DFT results

Within r²SCAN, Sc2B (R-3m) (on the lattice of Y2B) (remark: without LO-TO splitting) is found to have an ω_max(Γ) of 432 cm⁻¹.
TiPdGe (F-43m) (+1.5% biaxial strain in the (110) plane, other dimensions held) was studied in PET-OMat-S (machine-learned potential) (remark: without LO-TO splitting), where its ω_max(Γ) equals 231 cm⁻¹.
Cs2K2Cd4AsP3 (Cm) was studied in r²SCAN (remark: without LO-TO splitting), where its ω_max(Γ) equals 295 cm⁻¹.
Within r²SCAN, KNaZn3O4 (Cm) (remark: without LO-TO splitting) is found to have an ω_max(Γ) of 647 cm⁻¹.
Zr3AgZn2 (P4/mmm) ((001) in-plane biaxial strain of -1.6%) was studied in GGA-PBEsol (remark: without LO-TO splitting), where its ω_max(Γ) equals 190 cm⁻¹.
Y2Ru2Zn (Immm) (shear strain of +1.2% between the [010] and [100] directions) was studied in r²SCAN (remark: without LO-TO splitting), where its ω_max(Γ) equals 210 cm⁻¹.
W2SnS3Se3 (Cm) ((001) in-plane biaxial strain of +0.8%) was studied in PET-OMat-S+D3(BJ) (machine-learned potential) (remark: without LO-TO splitting), where its ω_max(Γ) equals 352 cm⁻¹.
Within GGA-PBEsol, BAlPSb (R3m) (remark: without LO-TO splitting) is found to have an ω_max(Γ) of 674 cm⁻¹.
Within PET-OMAD-S (machine-learned potential), Li3BiTe4 (Cmmm) (remark: without LO-TO splitting) is found to have an ω_max(Γ) of 277 cm⁻¹.
CaLuZn (I4mm) was studied in HSE06 (remark: without LO-TO splitting), where its ω_max(Γ) equals 165 cm⁻¹.
eta-AuSn4 (Ccce) (+3% axial strain along [100] at fixed cross-section) was studied in GGA-PBEsol (remark: without LO-TO splitting), where its ω_max(Γ) equals 130 cm⁻¹.
Within r²SCAN, Z phase (TaCrN) ((001) in-plane biaxial strain of +0.75%) (remark: without LO-TO splitting) is found to have an ω_max(Γ) of 585 cm⁻¹.